Calculated properties

| formula | case | method | remark | result |
|---|---|---|---|---|
| Cd-doped SiGe (F-43m, 6.25% of Si sites substituted, 1.5×10²¹ cm⁻³) | ordered alloy, neutral dopants in a periodic supercell, undoped r2SCAN lattice parameters, -43m site symmetry | r2SCAN | not checked against measurements | mean Cd nearest-neighbour bond length 2.545 Å; Cd offset from the regular lattice position 0.00 Å; mean undoped-host bond length at the substitution site 2.402 Å |
| cubic SrTiO3 (Pm-3m) with Cl on 4.17% of the O sites (2.1×10²¹ cm⁻³) | periodic array of neutral dopants, at the undoped r2SCAN lattice, no spin-orbit coupling | HSE06 on r2SCAN geometries | this method missed its lab check; forms that distort the whole host were lower | computed band gap change of the undoped host at the same electron concentration in a jellium background 0.125 eV; conductivity effective mass of the undoped host with an equal electron concentration in jellium 0.715 mₑ; unscreened plasma energy Ep of the undoped host with an equal conduction-electron density on a uniform positive background 2.01 eV |
| wurtzite AlN with Mg on 8.33% of the cation sites and Hf on 8.33% of the cation sites | (0001) film at +2% biaxial strain, one quasi-random Al40Mg4Hf4N48 cell, uniform polarization reversal through the layered hexagonal structure | HSE06 on r2SCAN+rVV10 geometries | not checked against measurements | ΔEsw (switching barrier) 193.1 meV per formula unit |
| intermediate of the gas-phase ligand exchange AlH(CH3)2 + Al(N(CH3)2)3 → AlH(N(CH3)2)(CH3) + Al(N(CH3)2)2(CH3) | total spin 0, having both the existing and the new bonds | PBE0-D3(BJ)//ωB97X-D3(BJ) | not checked against measurements | H_rel (298 K, separated reactants as zero) -152.8 kJ mol⁻¹ |